Calculated properties

| formula | symmetry | functional | atomic volume [Å^3/atom] |
|---|---|---|---|
| DyIr6B4 | P6/mmm | DFT-r2SCAN | 14.0 |
| ScWN3 | R3c | r2SCANh | 11.5 |